Computed values

compound	case	method	remark	result
elementary step HCOOH* → HCOO* + H* on EtCp-covered Rh(211) (1.7 EtCp nm⁻²)	1.78 nm² cell	harmonic transition-state theory on rev-vdW-DF2	this method missed its lab check on clean surfaces' barriers	base-10 logarithm of the forward reaction rate constant in s⁻¹ at 200 °C 12.0; base-10 logarithm of the forward reaction rate constant in s⁻¹ at 300 °C 12.2; base-10 logarithm of the forward reaction rate constant in s⁻¹ at 400 °C 12.3; log10 of the reverse rate constant in s⁻¹ at 300 °C, per site at unit coverages 3.9
reaction Ir(CH2CHCHCH2)(Cp)* → Ir(Cp)* + CH2CHCHCH2* on Ir(100)	-	harmonic transition-state theory on r2SCAN+rVV10//rev-vdW-DF2	the same calculation in rev-vdW-DF2 missed its lab check on barriers; the path may rise further; only an estimate, as no saddle converged	base-10 logarithm of the forward reaction rate constant in s⁻¹ at 200 °C -3.9; base-10 logarithm of the forward reaction rate constant in s⁻¹ at 300 °C -0.9; base-10 logarithm of the forward reaction rate constant in s⁻¹ at 400 °C 1.2; log10 of the reverse rate constant in s⁻¹ at 300 °C, per site at unit coverages -40.4; reactive sticking coefficient at 300 °C (log10) -1.6
Ru(acac)2(CO)₂* → Ru(CH₃C(O)CHC(CH₂)O)(acac)(CO)₂* + H* step on ruthenium (0001) bearing 7.5 adsorbed O atoms per nm²	1.59 nm² cell, acac: acetylacetonate	harmonic transition-state theory on rev-vdW-DF2	this method missed its lab check on clean surfaces' barriers; may be too fast, as any rise to the separated fragments isn't counted	base-10 logarithm of the forward reaction rate constant in s⁻¹ at 200 °C 12.4; base-10 logarithm of the forward reaction rate constant in s⁻¹ at 300 °C 12.5; base-10 logarithm of the forward reaction rate constant in s⁻¹ at 400 °C 12.6